Simulation summary

PBE+U predicts that monoclinic MnCuO2F2 (P21/c, No. 14) has a ΔE_f of -1.7 eV/atom.
PBE predicts that hexagonal MoCrN2 (P63/mmc, No. 194) (remark: doubtful) has a ΔE_f of -0.4 eV/atom.
vdW-DF-C09 predicts that FeMoPBi (Pm) has a ΔE_f of 0.1 eV/atom.
MACE-MPA-0 (machine-learned potential) predicts that trigonal AgAuBrI (P3m1, No. 156) (remark: doubtful: it includes the strain energy of another functional's geometry) has a ΔE_f of -0.2 eV/atom.
PBE predicts that trigonal PtPdTe2 (P-3m1, No. 164) has a ΔE_f of -0.2 eV/atom.
vdW-DF-cx gives ZnNiC2O6 (R-3) (remark: doubtful: it includes the strain energy of another functional's geometry) a ΔE_f of -1.5 eV/atom.
MACE-MPA-0 (machine-learned potential) gives ZrSiO4 (P-421m) a ΔE_f of -3.0 eV/atom. When ZrSiO4 (zircon, I41/amd) is measured, the formation enthalpy is -2035.5 kJ/mol (298 K, drop solution calorimetry).
vdW-DF-cx gives trigonal ordered CuS0.625Se0.375 (P3m1, No. 156) (remark: doubtful: it includes the strain energy of another functional's geometry) a ΔE_f of -0.1 eV/atom.
r2SCAN predicts that monoclinic titanium orthosilicate (P2, No. 3) (remark: doubtful: it includes the strain energy of another functional's geometry) has a ΔE_f of -3.1 eV/atom.
revPBE gives trigonal NbTiBa2S6 (P-3m1, No. 164) (remark: doubtful: it includes the strain energy of another functional's geometry) a ΔE_f of -1.5 eV/atom.
PBE gives TaRuRhCo (Pmmm) a ΔE_f of -0.3 eV/atom.
rev-vdW-DF2 gives monoclinic ordered WSe0.5Te1.5 (P21/m, No. 11) a ΔE_f of -0.2 eV/atom.
PBE+D3 predicts that monoclinic Al4GaBN6 (Cm, No. 8) (remark: doubtful: it includes the strain energy of another functional's geometry) has a ΔE_f of -1.1 eV/atom.
TPSS gives HfZrSiGe (Pm) a ΔE_f of -0.9 eV/atom.
PET-MAD-S 1.6 (machine-learned potential) gives orthorhombic SnCd2Se2Te (Imm2, No. 44) a ΔE_f of -0.5 eV/atom.
PET-OMat-S (machine-learned potential) gives tetragonal Ti5C2N3 (I4/mmm, No. 139) a ΔE_f of -1.4 eV/atom.